Simulation summary

cubic MoNiSr2O6, under +3% shear between [001] and [110] / PBEsol / σ_shear: 2.342 GPa
Ge3Si2C in Cm, under +4.5% shear between [001] and [010] / GFN1-xTB (tight binding) / σ_shear: 1.051 GPa
Hg3Mg5 in P6_3/mcm, under +4.5% shear between [1-100] and [11-20] / PBE / σ_shear: 1.112 GPa
PrFe2Ge2 in I4/mmm, +3.38% shear strain between [100] and [001] / PBEsol / σ_shear: 2.454 GPa
Ti3HfO8 in P-4m2, under +2.25% shear between [110] and [001] / PBE / σ_shear: 0.864 GPa
Te in Pm-3m, +4.5% shear strain between [110] and [001] / PBEsol / σ_shear: 0.152 GPa
Cu4Ni in R-3m, under +1.2% shear between [1-100] and [0001] / PBEsol (remark: doubtful) / σ_shear: 0.662 GPa
HfCuF6 in P-1, under +3% shear between [100] and [010] / PBEsol (remark: doubtful) / σ_shear: 0.985 GPa
Al3Cu2Ag in P2/m, under +2.25% shear between [100] and [010] / PBEsol (remark: doubtful) / σ_shear: 0.716 GPa
Bi3Y4Sb in Pm-3m, under +3% shear between [110] and [001] / LDA / σ_shear: 0.458 GPa